DFT results

* P on Si's site near the interface of nitrided SiO2 on the polar faces of 4H-SiC, 5.8 Å into the 4H-SiC from interface 1, the Si face, (0001), of 4H-SiC against nitrided SiO2: HISS (remark: one site in one model; shallow levels aren't counted) stable charge state across the 4H-SiC band gap 1 e